DFT results

1. KUOsO6 (P4/nmm): r²SCAN net magnetic moment μ 0.00 μB/atom
2. Li3HoO3 (R-3c, No. 167): r²SCAN (remark: 4f moments left out) net magnetic moment μ 0.00 μB/atom
3. ordered Sr0.75Ca0.25O (R-3m, No. 166): r2SCAN+rVV10 net magnetic moment μ 0.00 μB/atom
4. WNi2Ir (Cmcm, No. 63): r²SCAN net magnetic moment μ 0.00 μB/atom
5. TlCoO2 (I-42d, No. 122): r2SCAN+U net magnetic moment μ 0.00 μB/atom
6. RbMnCl4 (R-3, No. 148): HSE net magnetic moment μ 0.67 μB/atom
7. Ag3F8 (C2/m): r²SCAN (remark: the magnetic order is undecided) net magnetic moment μ 0.00 μB/atom
8. ZrNbOs2 (Fm-3m, No. 225): r²SCAN net magnetic moment μ 0.00 μB/atom
9. CdSiAsP (I212121, No. 24): r²SCAN net magnetic moment μ 0.00 μB/atom
10. LiNi2H2 (P-3m1, No. 164): GGA-PBEsol net magnetic moment μ 0.00 μB/atom
11. ordered Sr0.5Ca0.5Ru2As2 (Cmmm, No. 65): r²SCAN net magnetic moment μ 0.00 μB/atom
12. InHTe (P213, No. 198): r²SCAN net magnetic moment μ 0.00 μB/atom
13. Ti6Al2CO (P4/mbm): r²SCAN net magnetic moment μ 0.00 μB/atom
14. TlLuCdTe3 (Cmcm, No. 63): r2SCAN+rVV10 net magnetic moment μ 0.00 μB/atom
15. Ho2Cu3AgSi4 (P-4m2, No. 115): r²SCAN (remark: 4f moments left out) net magnetic moment μ 0.00 μB/atom
16. ScMn6Sn6 (P6/mmm): GGA-PBE net magnetic moment μ 0.98 μB/atom